Computed values

We ran PBEsol on rescaled r²SCAN geometries on the H_i-O_i defect pair in Mo in Im-3m (supercell of 108 sites, pair distance 2.29 Å, 1 shared host neighbour, H with 4 and O with 4 neighbouring Mo) (remark: not checked against measurements) and found that its binding energy (positive if they attract) is 0.182 eV.